First-principles data

| Crystal | Space group | Functional | Remark | Result |
|---|---|---|---|---|
| BiTi2O5 | P-1 | r2SCAN+U+rVV10 | - | E_f -2.73 eV/atom |
| (100) Li2RuTaO6 surface | Pc | r²SCAN | may be polar | specific surface energy 1.02 J m-2 |
| ThCr2Si2C | P4/mmm | r²SCAN | the magnetic order is undecided | magnetic moment 0.00 Bohr magnetons per atom |
| (110) NaSrP surface | P4/nmm | r2SCAN+rVV10 | - | specific surface energy 0.70 J m-2 |
| rock-salt YAs | Fm-3m | GGA-PBEsol | - | magnetic moment 0.00 Bohr magnetons per atom |
| Y2Rh3AuHg2 | Pmmm | the RPA on the bulk modulus (on r2SCAN's orbitals) | - | RPA bulk modulus 132 GPa |
| Rh5As4P | Pmc21 | r2SCAN+rVV10 | - | magnetic moment 0.00 Bohr magnetons per atom |
| Ac2O2Se | P-3m1 | r2SCAN+rVV10 | - | bulk modulus K 92 GPa |